DFT results

HISS gives MgAgLa4HgSn (space group Pmmm) (remark: doubtful: the cell and its end members may not have kept one structure) a mixing energy relative to Mg2La4HgSn and Ag2La4HgSn in the Pmmm structure of 14.29 meV per atom.